When aluminum oxide (Al<sub>2</sub>O<sub>3</sub>) (space group R-3, rhombohedral) (+0.8% biaxial strain parallel to (0001)) is calculated with GGA-PBEsol, the energy relative to the unstrained structure is 1.828 meV per atom and the average in-plane stress (σ<sub>xx</sub> + σ<sub>yy</sub>)/2 (tensile > 0) is 4.270 GPa.
When NiHfSi<sub>2</sub> (space group Pmn2<sub>1</sub>, orthorhombic) ((001) plane strained biaxially by +2.25%, remaining dimensions unchanged) is calculated with PET-OMat-S (machine-learned potential), the energy relative to the unstrained structure is 15.02 meV per atom and the average in-plane stress (σ<sub>xx</sub> + σ<sub>yy</sub>)/2 (tensile > 0) is 7.099 GPa.
We ran PET-OMat-S (machine-learned potential) on Co<sub>3</sub>Pd<sub>2</sub> (space group R-3m, rhombohedral) (+1.6% biaxial strain parallel to (001)) and found that its energy relative to the unstrained structure is 7.313 meV per atom and its average in-plane stress (σ<sub>xx</sub> + σ<sub>yy</sub>)/2 (tensile > 0) is 5.465 GPa.
We ran GGA-PBE on a two-dimensional structure of SnZrS<sub>2</sub>Se<sub>2</sub> (in-plane strain: -0.5%, biaxial) and found that its energy relative to the unstrained structure is 0.551 meV per atom and its mean in-plane 2D stress (positive = tensile) is -0.365 N/m.
When Al2PAs (space group R3m) (+3% biaxial strain in the (0001) plane) is calculated with GGA-PBEsol, the energy relative to the unstrained structure is 19.68 meV per atom and the average in-plane stress (σ<sub>xx</sub> + σ<sub>yy</sub>)/2 (tensile > 0) is 4.703 GPa.
When Zn<sub>4</sub>S<sub>3</sub>O (space group P3m1, trigonal) (+2% biaxial strain parallel to (0001)) is calculated with PBE+D3(BJ), the energy relative to the unstrained structure is 6.370 meV per atom and the average in-plane stress (σ<sub>xx</sub> + σ<sub>yy</sub>)/2 (tensile > 0) is 2.745 GPa.
When Pd<sub>3</sub>Ni<sub>4</sub>Pt<sub>4</sub>Si<sub>5</sub> (space group Pm, monoclinic) (+1.5% shear, axes [010] and [001]) is calculated with PET-OMat-S (machine-learned potential), the energy relative to the unstrained structure is 0.637 meV per atom and the σ<sub>shear</sub> is 0.968 GPa.
We ran GGA-PBE on La<sub>2</sub>NP (space group R-3m, rhombohedral) (+0.5% biaxial strain parallel to (0001)) and found that its energy relative to the unstrained structure is 0.544 meV per atom and its average in-plane stress (σ<sub>xx</sub> + σ<sub>yy</sub>)/2 (tensile > 0) is 0.799 GPa.
We ran EAM (force field) on Ni<sub>4</sub>PtCoFe<sub>2</sub> (space group Pmmm, orthorhombic) (+1.5% shear, axes [100] and [010]) and found that its energy relative to the unstrained structure is 0.813 meV per atom and its σ<sub>shear</sub> is 1.528 GPa.
We ran GGA-PBEsol on delafossite YCuO2 (space group R-3m) (+0.5% uniaxial strain along [0001]) and found that its energy relative to the unstrained structure is 0.258 meV per atom and its σ (uniaxial, tension positive) is 1.099 GPa.
When Ge<sub>2</sub>Bi<sub>2</sub>Te<sub>5</sub> (space group Cm, monoclinic) (+1.5% [100] uniaxial strain) is calculated with PET-MAD-S 1.6 (machine-learned potential), the energy relative to the unstrained structure is 1.022 meV per atom and the σ (uniaxial, tension positive) is 0.661 GPa.
We ran SevenNet-0 (machine-learned potential) on a two-dimensional structure of platinum diselenide (PtSe<sub>2</sub>) (in-plane strain: +1%, biaxial) and found that its energy relative to the unstrained structure is 0.797 meV per atom and its mean in-plane 2D stress (positive = tensile) is 0.314 N/m.
When boron nitride (BN) (space group Fmm2, orthorhombic) ((010) plane strained biaxially by -3.6%, remaining dimensions unchanged) is calculated with GFN1-xTB (tight binding), the energy relative to the unstrained structure is 90.02 meV per atom and the average in-plane stress (σ<sub>xx</sub> + σ<sub>yy</sub>)/2 (tensile > 0) is -47.39 GPa.
When AlGa<sub>2</sub>Sb<sub>3</sub> (space group Imm2, orthorhombic) (-1% [100] uniaxial strain) is calculated with PET-OMat-S (machine-learned potential), the energy relative to the unstrained structure is 0.768 meV per atom and the σ (uniaxial, tension positive) is -0.807 GPa.
We ran EAM (force field) on L12 Ni<sub>3</sub>Fe (+1% biaxial strain parallel to (001)) and found that its energy relative to the unstrained structure is 2.144 meV per atom and its average in-plane stress (σ<sub>xx</sub> + σ<sub>yy</sub>)/2 (tensile > 0) is 3.117 GPa.
When ZnCa<sub>4</sub>O<sub>5</sub> (space group I4/mmm, tetragonal) (-1.5% [001] uniaxial strain) is calculated with rigid-ion Morse (force field), the energy relative to the unstrained structure is 2.511 meV per atom and the σ (uniaxial, tension positive) is -4.269 GPa.